DFT results

tetragonal MoW2Ta2 in #107, Nb at the Ta position (next to 4 Mo, 5 Ta and 5 W), 10% Nb-doped, under +3% (001) epitaxial strain by DFT-PBE => N(E) within ~0.4 eV of EF 0.590 states/eV per atom